Within DFT-HSE06, Ga-site Sn in GaTi2N (space group P6_3/mmc, #194) (1 out of 8) is found to have a substitution energy of 0.5 eV.
Within DFT-HSE06, the (1 0 0) RhCa2 surface (space group I4/mcm, #140) (film thickness 10.4 Å) (remark: doubtful: it includes the strain energy of another functional's geometry) is found to have a surface energy of 0.5 J/m².
InCu4Pd (space group F-43m, #216) was studied in DFT-HSE06, where its density of states within about 0.4 eV of the Fermi level equals 0.256 states/eV per atom.
SnPt3Sc2 (space group P-3m1, #164) was studied in vdW-DF3-opt2, where its density of states within about 0.4 eV of the Fermi level equals 0.488 states/eV per atom.